{"compound": "BaLaCuCmO5", "space_group": "Cmmm, orthorhombic", "method": "r2SCAN+U", "total moment μ_tot [μB per formula unit]": 0.00}
{"compound": "Pu4Sb2AsN2", "space_group": "C2/m, monoclinic", "method": "r²SCAN", "absolute value of the spin moment μS at the N site (SOC included) [Bohr magnetons]": 0.23}
{"compound": "Ca2YNbO6", "space_group": "C2/m", "method": "r²SCAN", "compression modulus [GPa]": 154}
{"compound": "MgRuP", "space_group": "P4/nmm", "method": "r²SCAN", "L* value": 71, "CIELAB a* (+ red, − green)": 0.00, "colour coordinate b*": 3, "CIELAB chroma C*": 3}